Computed values

Task: estimate the LAK on r2SCAN geometries result for a Ga atom (with a share of the trapped electrons; neighbours O at 1.81, 1.98 and 2.02 Å; nearest metal Ga at 2.32 Å; 2.51 Å from the defect) at an O vacancy holding one H (charge -1; as H on metal; the missing O was bonded to 3 Ga; nearest metals Ga at 1.8 Å, Ga at 1.8 Å, Ga at 2.5 Å, Ga at 3.4 Å and Ga at 3.7 Å) in amorphous Ga-Zn mixed oxide with a molar Ga-to-Zn ratio of 5:1 (remark: such values missed their lab check; a learned potential made the glass; metals trap two of the electrons).
Answer: quadrupole coupling C_Q of ⁷¹Ga -37.0 MHz and field-gradient asymmetry η 0.34